Calculations on hexagonal BaNiO3 [P63mc] with DFT-r2SCAN (remark: doubtful) yield an E_f of -1.96 eV atom⁻¹.
With DFT-r2SCAN, we obtain for BaCdAg2Zn [F222] an E_f of -0.19 eV atom⁻¹.